Relaxed structures from a DFT study of these cases:
- N on Si's site with added H near the interface of nitrided SiO2 on Si(001)
- N on Si's site near the interface of nitrided SiO2 on Si(001)

They can include metastable forms and reference structures, such as a clean host or a free molecule. Learned potentials proposed many of the starting structures, and made any amorphous part.

A periodic cell (H6N10O79Si168, charge +2), relaxed in r2SCAN:
263
Lattice="12.1738 0 0 0 12.1738 0 0.1774 0.0424 29.7856" pbc="T T T"
O 0.744 5.787 0.148
O 4.86 9.852 0.189
O 7.215 2.605 0.345
Si 10.697 11.736 0.325
Si 1.611 0.299 0.357
Si 8.765 3.064 0.559
Si 4.026 5.405 0.557
Si 10.753 7.902 0.594
Si 6.356 10.378 0.613
Si 5.778 1.92 0.664
O 1.29 3.434 0.661
Si 8.47 7.014 0.73
Si 3.405 9.293 0.717
Si 0.073 6.373 1.559
Si 9.793 1.272 1.74
Si 1.413 2.222 1.748
Si 10.932 9.893 1.82
Si 4.848 3.676 1.9
Si 8.609 4.987 1.9
Si 3.747 7.306 1.891
Si 7.333 8.658 1.93
Si 6.095 0.046 2.02
Si 2.413 10.954 1.97
Si 11.642 1.859 3.099
Si 10.555 5.49 3.102
Si 1.824 6.794 3.133
Si 8.027 0.627 3.219
Si 6.725 4.349 3.19
Si 0.589 10.323 3.245
Si 3.08 2.981 3.258
Si 5.526 7.951 3.273
Si 9.159 9.306 3.257
Si 4.228 11.652 3.311
Si 0.032 0.048 4.535
Si 7.352 2.487 4.521
Si 11.05 3.675 4.509
Si 2.441 4.911 4.476
Si 9.863 7.371 4.495
Si 6.136 6.12 4.605
Si 1.247 8.54 4.608
Si 4.861 9.79 4.622
Si 3.693 1.256 4.706
Si 8.573 11.041 4.679
Si 9.183 3.144 5.849
Si 0.643 4.355 5.877
Si 4.261 5.509 5.895
Si 8.01 6.747 5.87
Si 1.82 0.633 5.969
Si 5.57 1.87 5.962
Si 11.618 8.002 5.978
Si 3.031 9.182 6.002
Si 6.716 10.395 5.954
Si 10.438 11.633 5.968
Si 9.748 1.292 7.248
Si 6.146 0.032 7.322
Si 1.287 2.528 7.255
Si 4.905 3.698 7.286
Si 8.573 4.926 7.266
Si 0.05 6.144 7.291
Si 3.687 7.323 7.295
Si 7.366 8.544 7.265
Si 11.04 9.844 7.4
Si 2.413 11.021 7.403
Si 11.48 2.28 8.383
Si 6.737 4.31 8.632
Si 10.383 5.571 8.616
Si 5.542 7.912 8.63
Si 9.179 9.148 8.639
Si 7.986 0.636 8.657
Si 3.081 3.081 8.665
Si 1.872 6.724 8.661
Si 4.318 11.574 8.657
Si 0.648 10.425 8.915
H 12.101 0.43 9.654
Si 3.572 1.177 9.979
Si 7.313 2.451 9.972
Si 10.98 3.774 10.041
Si 2.5 4.91 10.041
Si 6.152 6.117 10.032
Si 9.794 7.351 10.046
Si 4.957 9.737 10.003
Si 8.705 10.992 9.992
Si 1.294 8.5 10.106
N 0.19 11.802 10.258
Si 1.71 0.4 11.303
Si 5.455 1.808 11.299
Si 9.155 3.066 11.325
Si 6.819 10.347 11.333
Si 10.682 11.516 11.277
Si 0.682 4.26 11.382
Si 4.334 5.518 11.417
Si 7.98 6.702 11.407
Si 11.626 7.878 11.438
Si 3.152 9.084 11.424
Si 9.946 1.219 12.545
Si 1.247 2.338 12.638
Si 6.1 12.159 12.622
Si 4.979 3.641 12.676
Si 8.59 4.851 12.755
Si 12.229 6.042 12.789
Si 7.362 8.537 12.752
Si 11.057 9.732 12.777
Si 2.424 10.867 12.767
Si 3.737 7.314 12.857
Si 8.031 0.605 13.779
Si 3.159 2.977 13.956
Si 4.284 11.536 14.028
Si 11.652 1.791 14.063
Si 6.774 4.217 14.105
Si 10.417 5.388 14.145
Si 9.181 9.17 14.092
Si 1.842 6.695 14.164
Si 5.592 7.949 14.212
Si 0.638 10.305 14.239
Si 7.472 2.314 15.294
Si 2.53 4.775 15.34
Si 8.55 11.113 15.292
Si 3.764 1.2 15.367
Si 9.805 7.275 15.377
Si 11.055 3.546 15.508
Si 6.185 6.009 15.504
Si 12.202 12.193 15.541
Si 1.189 8.471 15.627
Si 4.961 9.853 15.55
Si 5.795 1.269 16.564
Si 1.885 0.887 16.747
Si 9.379 2.385 16.678
Si 0.9 3.839 16.718
Si 4.182 5.769 16.72
Si 7.943 6.954 16.729
Si 6.63 11.203 16.677
Si 10.128 12.152 16.702
Si 3.195 8.85 16.818
Si 11.383 8.048 16.903
H 10.808 9.422 16.918
O 3.714 7.31 16.993
O 7.247 8.465 17.002
O 1.408 2.373 17.282
H 5.654 1.881 17.912
O 0.755 4.876 17.959
O 2.355 12.111 17.995
O 9.009 3.197 18.092
O 4.219 5.124 18.216
N 9.966 11.314 18.238
N 7.193 10.786 18.332
O 0.42 10.462 18.379
Si 7.043 9.081 18.511
N 3.011 9.449 18.451
Si 1.962 10.764 18.823
Si 8.416 6.669 19.03
O 5.569 8.712 19.018
Si 8.477 11.646 19.094
Si 11.206 10.562 19.218
O 8.2 1.075 19.267
Si 11.197 7.45 19.259
O 8.142 8.267 19.402
Si 8.381 2.679 19.505
Si 0.848 5.204 19.545
O 7.148 5.82 19.54
Si 4.08 8.713 19.624
Si 3.812 5.56 19.739
N 9.955 6.191 19.673
O 0.437 6.773 19.725
O 6.907 3.268 19.881
O 3.723 7.164 19.937
O 2.345 4.954 20.089
N 10.975 9.004 20.059
O 11.881 4.32 20.275
O 1.971 11.008 20.415
O 11.333 11.696 20.39
Si 6.552 4.711 20.549
O 8.759 11.13 20.606
Si 10.367 4.777 20.699
O 4.953 4.897 20.677
N 9.393 3.282 20.788
O 4.052 9.602 20.98
Si 10.082 11.663 21.426
Si 2.924 10.564 21.649
Si 10.739 9.004 21.802
O 7.339 4.982 21.941
O 9.805 0.885 22.09
O 10.49 5.327 22.237
Si 9.299 2.392 22.312
O 9.43 8.176 22.253
O 3.476 11.935 22.295
O 10.483 10.488 22.432
O 12.044 8.464 22.596
O 2.171 9.7 22.773
O 7.834 2.241 23.03
O 5.837 0.508 23.084
O 10.37 3.001 23.341
Si 7.036 5.644 23.387
Si 10.983 4.479 23.534
O 5.438 5.528 23.467
O 7.421 7.211 23.537
Si 4.298 0.321 23.556
O 0.416 4.43 23.61
Si 0.949 9.104 23.624
Si 8.732 8.158 23.728
Si 6.978 1.23 23.985
O 2.885 5.246 24.009
O 3.844 1.776 24.152
O 8.384 9.644 24.308
O 7.777 4.784 24.546
O 7.915 0.077 24.573
Si 4.362 5.433 24.637
O 1.425 7.914 24.608
O 0.368 10.277 24.563
Si 1.563 4.642 24.717
H 9.641 7.52 24.675
O 4.14 11.406 24.747
O 10.364 5.039 24.914
O 10.28 11.449 25.089
O 6.179 1.958 25.238
Si 8.725 10.994 25.151
Si 4.622 2.463 25.429
O 4.651 4.084 25.491
O 4.507 6.789 25.51
O 1.87 3.295 25.554
Si 8.966 4.649 25.641
Si 11.659 10.922 25.735
O 1.081 5.649 25.866
O 5.346 9.392 25.893
Si 0.884 7.222 25.965
Si 4.345 10.655 26.143
O 11.487 7.441 26.238
O 9.044 3.15 26.257
Si 5.25 7.865 26.464
O 0.345 12.066 26.486
O 2.963 10.009 26.72
O 8.351 10.768 26.712
O 6.728 7.365 26.808
N 3.771 2.05 26.9
O 8.711 5.658 26.861
O 11.258 9.892 26.911
Si 2.289 2.938 27.075
O 1.681 7.773 27.249
O 9.204 8.208 27.274
Si 10.803 8.415 27.32
O 4.848 11.743 27.258
O 10.796 1.509 27.501
Si 8.138 7.016 27.487
Si 9.387 2.279 27.582
H 7.265 1.344 27.696
Si 2.853 8.74 27.73
Si 12.241 0.857 27.753
O 1.16 2.025 27.755
O 4.284 7.963 27.771
N 8.225 1.061 27.854
Si 4.209 0.85 28.041
O 2.336 4.251 28.058
Si 8.433 11.561 28.117
O 9.525 3.327 28.839
O 11.336 8.116 28.809
O 9.852 11.347 28.905
O 2.953 0.416 28.982
O 5.344 1.48 29.017
O 7.295 10.866 29.043
O 7.921 6.802 29.068
H 5.131 5.661 29.202
O 2.549 9.194 29.245
N 0.21 0.114 29.347
Si 2.086 4.716 29.602

A periodic cell (H6N10O79Si168, charge +2), relaxed in r2SCAN:
263
Lattice="12.1738 0 0 0 12.1738 0 0.1774 0.0424 29.7856" pbc="T T T"
O 0.771 5.754 0.147
O 4.865 9.815 0.192
O 7.221 2.567 0.339
Si 10.698 11.707 0.323
Si 1.614 0.265 0.357
Si 8.771 3.025 0.553
Si 4.055 5.348 0.567
Si 10.777 7.854 0.592
Si 6.362 10.349 0.608
Si 5.786 1.89 0.677
O 1.3 3.398 0.665
Si 8.497 6.966 0.727
Si 3.413 9.246 0.721
Si 0.088 6.313 1.563
Si 9.801 1.237 1.742
Si 1.423 2.185 1.752
Si 10.943 9.854 1.806
Si 4.875 3.641 1.94
Si 8.623 4.938 1.9
Si 3.76 7.254 1.891
Si 7.357 8.625 1.898
Si 6.11 0.014 2.023
Si 2.421 10.914 1.966
Si 11.651 1.816 3.103
Si 10.574 5.396 3.094
Si 1.845 6.702 3.141
Si 8.04 0.597 3.227
Si 6.772 4.285 3.232
Si 5.572 7.885 3.235
Si 9.169 9.265 3.246
Si 0.597 10.278 3.239
Si 3.087 2.94 3.265
Si 4.237 11.621 3.304
Si 9.844 7.288 4.429
Si 11.062 3.611 4.543
Si 2.423 4.832 4.535
Si 0.041 12.173 4.532
Si 7.418 2.437 4.585
Si 6.164 6.086 4.608
Si 1.259 8.474 4.574
Si 4.924 9.741 4.559
Si 3.706 1.226 4.708
Si 8.588 11.009 4.674
Si 4.285 5.459 5.881
Si 8.038 6.697 5.884
Si 11.618 7.834 5.88
Si 3.111 9.069 5.894
Si 1.829 0.596 5.962
Si 5.583 1.84 5.962
Si 9.266 3.027 5.962
Si 0.646 4.189 5.971
Si 6.731 10.364 5.952
Si 10.448 11.593 5.973
Si 10.993 9.683 7.242
Si 6.14 0.009 7.319
Si 4.927 3.676 7.283
Si 8.609 4.88 7.28
Si 0.045 6.054 7.288
Si 3.721 7.279 7.281
Si 7.388 8.521 7.265
Si 2.529 10.936 7.253
Si 9.868 1.198 7.4
Si 1.244 2.374 7.405
Si 0.807 9.911 8.378
Si 3.1 3.073 8.648
Si 6.75 4.311 8.633
Si 1.893 6.654 8.616
Si 5.555 7.913 8.627
Si 7.972 0.628 8.653
Si 10.41 5.491 8.659
Si 9.199 9.133 8.654
Si 4.303 11.571 8.661
Si 11.648 1.776 8.908
H 0.23 11.774 9.635
Si 3.564 1.209 9.979
Si 7.315 2.46 9.976
Si 6.153 6.126 10.031
Si 9.797 7.32 10.032
Si 4.961 9.749 9.993
Si 8.701 11.02 9.986
Si 11.002 3.71 10.074
Si 2.503 4.888 10.052
Si 1.31 8.449 10.076
N 12.122 0.386 10.25
Si 1.622 0.667 11.3
Si 5.445 1.845 11.298
Si 6.812 10.386 11.33
Si 10.601 11.778 11.268
Si 9.127 3.135 11.351
Si 0.658 4.342 11.412
Si 4.322 5.564 11.413
Si 7.969 6.745 11.409
Si 11.599 7.957 11.407
Si 3.127 9.159 11.394
Si 6.073 0.026 12.619
Si 9.842 1.332 12.638
Si 1.253 2.494 12.731
Si 4.967 3.689 12.678
Si 7.351 8.587 12.744
Si 11.065 9.884 12.685
Si 2.329 10.985 12.679
Si 8.566 4.915 12.771
Si 12.208 6.144 12.788
Si 3.713 7.386 12.839
Si 7.953 0.675 13.836
Si 3.171 3.067 14.008
Si 9.191 9.266 14.035
Si 4.219 11.599 13.978
Si 11.622 1.873 14.088
Si 6.749 4.276 14.117
Si 10.401 5.462 14.144
Si 1.829 6.771 14.161
Si 5.57 8.012 14.198
Si 0.61 10.384 14.211
Si 7.416 2.384 15.343
Si 9.798 7.371 15.346
Si 8.53 11.165 15.296
Si 3.742 1.245 15.367
Si 2.517 4.863 15.358
Si 12.175 0.085 15.54
Si 11.028 3.626 15.53
Si 6.16 6.079 15.498
Si 4.92 9.921 15.518
Si 1.171 8.553 15.611
Si 5.753 1.304 16.595
Si 10.104 0.034 16.705
Si 1.859 0.944 16.747
Si 9.353 2.445 16.688
Si 0.883 3.906 16.721
Si 4.165 5.847 16.73
Si 7.935 7.024 16.702
Si 6.608 11.244 16.673
Si 3.174 8.924 16.812
Si 11.372 8.105 16.894
H 10.793 9.476 16.934
O 3.696 7.387 17.001
O 7.22 8.521 16.995
O 1.392 2.437 17.274
H 5.572 1.88 17.953
O 0.748 4.935 17.968
O 2.324 12.176 18.003
O 8.992 3.246 18.108
O 4.205 5.192 18.221
N 9.944 11.361 18.237
N 7.165 10.827 18.332
N 2.998 9.518 18.446
O 0.402 10.511 18.381
Si 7.021 9.123 18.51
Si 1.941 10.824 18.828
Si 8.408 6.707 19.009
O 5.55 8.748 19.019
Si 8.452 11.687 19.094
Si 11.184 10.602 19.214
O 8.175 1.115 19.27
Si 11.182 7.487 19.254
O 8.124 8.302 19.391
Si 8.36 2.717 19.515
O 7.139 5.849 19.504
Si 0.837 5.25 19.555
Si 4.059 8.766 19.617
Si 3.795 5.618 19.745
N 9.941 6.226 19.668
O 0.42 6.817 19.736
O 6.885 3.306 19.886
O 3.687 7.222 19.939
N 10.952 9.041 20.05
O 2.333 5 20.099
O 11.868 4.356 20.272
O 1.954 11.06 20.421
O 11.313 11.727 20.392
Si 6.541 4.76 20.535
O 8.737 11.163 20.604
Si 10.354 4.81 20.7
O 4.946 4.964 20.677
N 9.378 3.314 20.794
O 4.038 9.652 20.975
Si 10.06 11.688 21.427
Si 2.904 10.6 21.651
Si 10.718 9.028 21.794
O 7.345 5.035 21.918
O 9.789 0.91 22.092
O 10.491 5.352 22.241
O 9.41 8.194 22.243
Si 9.289 2.417 22.314
O 3.464 11.96 22.311
O 10.461 10.51 22.429
O 12.025 8.482 22.58
O 2.151 9.721 22.762
O 7.825 2.261 23.035
O 5.841 0.51 23.096
O 10.368 3.02 23.337
Si 7.047 5.65 23.384
Si 10.994 4.494 23.529
O 5.453 5.497 23.476
Si 4.301 0.327 23.569
O 0.428 4.431 23.601
O 7.414 7.22 23.553
Si 0.937 9.103 23.612
Si 8.725 8.169 23.724
Si 6.983 1.237 23.991
O 2.9 5.228 24.012
O 3.853 1.782 24.165
O 8.373 9.654 24.301
O 7.808 4.78 24.522
O 7.931 0.091 24.574
Si 4.374 5.421 24.645
O 1.421 7.897 24.574
O 0.36 10.255 24.576
Si 1.571 4.632 24.715
H 9.648 7.536 24.662
O 4.147 11.404 24.754
O 10.387 5.043 24.919
O 10.283 11.436 25.105
Si 8.724 10.995 25.152
O 6.188 1.958 25.252
Si 4.631 2.461 25.446
O 4.657 4.082 25.517
O 4.523 6.787 25.499
O 1.868 3.285 25.556
Si 8.985 4.641 25.631
Si 11.659 10.905 25.75
O 1.09 5.645 25.859
Si 0.889 7.218 25.943
O 5.356 9.386 25.897
Si 4.357 10.65 26.149
O 9.06 3.14 26.246
O 11.493 7.442 26.218
Si 5.262 7.858 26.464
O 0.355 12.048 26.491
O 2.977 10.008 26.733
O 8.341 10.755 26.708
O 8.716 5.645 26.85
O 6.738 7.359 26.818
N 3.773 2.036 26.908
O 11.263 9.88 26.935
Si 2.289 2.922 27.076
O 1.687 7.777 27.222
O 9.215 8.191 27.284
Si 10.815 8.395 27.324
O 4.865 11.739 27.262
O 10.801 1.489 27.497
Si 8.148 6.998 27.489
Si 9.394 2.263 27.57
H 7.271 1.329 27.652
Si 2.86 8.727 27.728
Si 12.246 0.84 27.757
N 8.226 1.048 27.836
O 1.162 2.011 27.759
O 4.289 7.946 27.766
Si 4.208 0.834 28.047
O 2.345 4.233 28.06
Si 8.428 11.549 28.112
O 9.529 3.303 28.835
O 11.357 8.065 28.804
O 9.845 11.333 28.904
O 2.949 0.383 28.974
O 5.327 1.469 29.037
O 7.287 10.858 29.037
O 7.941 6.759 29.067
H 5.158 5.6 29.209
O 2.554 9.156 29.249
N 0.211 0.091 29.348
Si 2.107 4.677 29.61

A periodic cell (H6N10O79Si168, charge +2), relaxed in r2SCAN:
263
Lattice="12.1738 0 0 0 12.1738 0 0.1774 0.0424 29.7856" pbc="T T T"
O 0.744 5.767 0.156
O 4.842 9.816 0.186
O 7.196 2.581 0.337
Si 10.681 11.713 0.325
Si 1.595 0.276 0.358
Si 8.747 3.039 0.557
Si 4.02 5.372 0.565
Si 10.748 7.865 0.597
Si 6.339 10.346 0.605
Si 5.759 1.901 0.668
O 1.269 3.408 0.657
Si 8.465 6.98 0.734
Si 3.39 9.254 0.726
Si 0.059 6.331 1.571
Si 9.776 1.249 1.736
Si 1.395 2.196 1.745
Si 10.919 9.864 1.807
Si 4.84 3.653 1.916
Si 8.599 4.95 1.9
Si 3.726 7.268 1.902
Si 7.313 8.625 1.916
Si 6.076 0.018 2
Si 2.393 10.922 1.964
Si 11.626 1.828 3.102
Si 10.547 5.428 3.107
Si 8.001 0.604 3.204
Si 6.725 4.308 3.208
Si 1.812 6.729 3.161
Si 9.142 9.264 3.239
Si 0.572 10.284 3.243
Si 3.058 2.959 3.253
Si 5.517 7.912 3.272
Si 4.214 11.624 3.297
Si 12.184 0.009 4.525
Si 7.367 2.454 4.542
Si 11.046 3.629 4.537
Si 2.399 4.841 4.528
Si 9.837 7.318 4.455
Si 6.126 6.087 4.611
Si 1.227 8.499 4.603
Si 4.838 9.761 4.604
Si 8.53 11.007 4.637
Si 3.684 1.236 4.68
Si 1.82 0.612 5.938
Si 5.549 1.855 5.944
Si 9.204 3.058 5.899
Si 4.243 5.484 5.894
Si 8.012 6.696 5.87
Si 11.588 7.899 5.934
Si 6.689 10.364 5.939
Si 10.385 11.581 5.922
Si 0.629 4.218 5.978
Si 3.015 9.156 5.991
Si 7.343 8.508 7.24
Si 6.094 0.012 7.291
Si 9.762 1.206 7.278
Si 4.895 3.683 7.279
Si 8.595 4.883 7.266
Si 12.209 6.083 7.295
Si 3.667 7.307 7.286
Si 10.956 9.745 7.274
Si 1.226 2.366 7.372
Si 2.375 11.014 7.364
Si 7.939 0.599 8.618
Si 6.741 4.303 8.618
Si 5.521 7.903 8.615
Si 9.155 9.081 8.617
Si 11.571 1.604 8.721
Si 3.067 3.101 8.663
Si 10.427 5.415 8.652
Si 1.833 6.781 8.654
Si 0.474 10.5 8.722
Si 4.275 11.575 8.653
N 11.884 12.05 9.72
Si 7.394 2.464 9.943
Si 8.588 10.94 9.942
Si 3.749 1.268 9.98
Si 11.065 3.569 10.023
Si 2.498 4.956 10.028
Si 6.157 6.119 10.016
Si 9.807 7.274 10.011
Si 4.925 9.741 9.98
Si 1.218 8.625 10.053
H 0.514 0.145 10.312
Si 10.536 11.6 11.091
Si 5.596 1.873 11.33
Si 9.196 3.097 11.331
Si 6.766 10.337 11.325
Si 0.696 4.292 11.373
Si 4.334 5.556 11.401
Si 7.984 6.714 11.387
Si 11.608 7.912 11.398
Si 3.112 9.135 11.378
Si 2.312 0.747 11.7
Si 9.952 1.24 12.515
Si 6.143 12.181 12.623
Si 5.018 3.701 12.677
Si 8.611 4.885 12.742
Si 7.372 8.553 12.735
Si 11.07 9.832 12.651
Si 1.337 2.517 12.78
Si 12.232 6.091 12.759
Si 3.728 7.368 12.825
Si 2.471 10.898 12.799
Si 8.071 0.623 13.792
Si 11.674 1.808 14.048
Si 9.217 9.229 14.029
Si 3.269 3.088 14.067
Si 6.809 4.261 14.112
Si 10.432 5.43 14.131
Si 1.847 6.742 14.143
Si 4.351 11.587 14.059
Si 5.596 7.983 14.191
Si 0.625 10.362 14.197
Si 7.485 2.341 15.29
Si 9.827 7.336 15.343
Si 8.582 11.128 15.292
Si 3.802 1.24 15.402
Si 2.546 4.869 15.383
Si 12.216 0.053 15.539
Si 11.061 3.573 15.485
Si 6.202 6.055 15.496
Si 1.196 8.526 15.6
Si 5 9.878 15.561
Si 5.835 1.287 16.587
Si 9.394 2.412 16.676
Si 0.9 3.876 16.712
Si 4.208 5.841 16.736
Si 7.965 7.005 16.711
Si 6.67 11.221 16.683
Si 10.145 12.179 16.707
Si 1.899 0.92 16.751
Si 3.205 8.911 16.814
Si 11.397 8.085 16.891
H 10.816 9.457 16.918
O 3.741 7.38 17.005
O 7.247 8.499 17.008
O 1.42 2.411 17.264
H 5.7 1.898 17.936
O 0.73 4.891 17.965
O 2.352 12.154 18.011
O 9.022 3.219 18.09
O 4.247 5.178 18.221
N 9.982 11.346 18.242
N 7.212 10.808 18.34
N 3.022 9.497 18.449
O 0.427 10.489 18.379
Si 7.051 9.106 18.523
Si 1.964 10.801 18.832
Si 8.433 6.689 19.018
O 5.577 8.745 19.031
Si 8.493 11.673 19.102
Si 11.216 10.585 19.224
O 8.21 1.1 19.268
Si 11.206 7.473 19.254
O 8.151 8.283 19.402
Si 8.391 2.704 19.505
Si 0.852 5.227 19.548
O 7.162 5.835 19.511
Si 4.083 8.749 19.626
Si 3.822 5.599 19.743
N 9.967 6.21 19.67
O 0.449 6.799 19.718
O 6.914 3.292 19.872
O 3.717 7.202 19.939
O 2.356 4.979 20.072
N 10.979 9.024 20.055
O 11.892 4.348 20.293
O 1.967 11.033 20.424
O 11.346 11.713 20.398
Si 6.563 4.738 20.537
O 8.772 11.151 20.61
Si 10.374 4.798 20.709
O 4.966 4.936 20.674
N 9.399 3.302 20.79
O 4.051 9.632 20.983
Si 10.094 11.679 21.436
Si 2.915 10.582 21.659
Si 10.736 9.014 21.801
O 7.353 5.012 21.924
O 9.818 0.903 22.091
O 10.488 5.346 22.247
O 9.419 8.192 22.242
Si 9.297 2.405 22.315
O 3.466 11.95 22.307
O 10.491 10.498 22.435
O 12.038 8.463 22.588
O 2.16 9.705 22.77
O 7.828 2.243 23.021
O 5.836 0.504 23.093
O 10.365 3.016 23.344
Si 7.045 5.643 23.385
Si 10.986 4.491 23.541
O 5.449 5.502 23.468
O 7.421 7.211 23.541
Si 4.297 0.323 23.569
O 0.419 4.435 23.605
Si 0.943 9.096 23.623
Si 8.727 8.165 23.723
Si 6.978 1.232 23.987
O 2.893 5.231 24.004
O 3.846 1.778 24.159
O 8.371 9.651 24.295
O 7.796 4.772 24.527
O 7.926 0.086 24.57
Si 4.368 5.424 24.637
O 1.423 7.896 24.591
O 0.359 10.256 24.574
Si 1.567 4.634 24.715
H 9.649 7.533 24.661
O 4.136 11.4 24.751
O 10.372 5.037 24.928
O 10.279 11.43 25.096
O 6.179 1.959 25.241
Si 8.719 10.991 25.152
Si 4.62 2.461 25.441
O 4.651 4.082 25.505
O 4.513 6.789 25.492
O 1.865 3.286 25.551
Si 8.969 4.634 25.642
Si 11.653 10.902 25.748
O 1.087 5.642 25.863
O 5.343 9.387 25.897
Si 0.881 7.214 25.955
Si 4.341 10.648 26.149
O 11.483 7.434 26.222
O 9.04 3.133 26.251
Si 5.247 7.858 26.463
O 0.342 12.047 26.491
O 2.961 10.002 26.727
O 8.337 10.755 26.706
O 6.723 7.356 26.811
N 3.759 2.04 26.901
O 8.697 5.641 26.856
O 11.253 9.873 26.926
Si 2.275 2.926 27.075
O 1.672 7.772 27.236
O 9.2 8.189 27.269
Si 10.799 8.391 27.322
O 4.843 11.738 27.26
O 10.781 1.485 27.492
Si 8.132 6.999 27.489
Si 9.374 2.259 27.58
H 7.248 1.331 27.719
O 1.144 2.014 27.748
Si 2.846 8.727 27.732
Si 12.229 0.841 27.756
O 4.274 7.944 27.764
N 8.21 1.042 27.851
Si 4.192 0.839 28.044
O 2.323 4.237 28.059
Si 8.416 11.541 28.116
O 9.509 3.305 28.837
O 11.329 8.066 28.807
O 9.834 11.325 28.904
O 2.934 0.397 28.977
O 5.321 1.478 29.017
O 7.275 10.838 29.032
O 7.921 6.774 29.067
H 5.122 5.633 29.208
O 2.537 9.162 29.249
N 0.193 0.097 29.346
Si 2.078 4.69 29.609
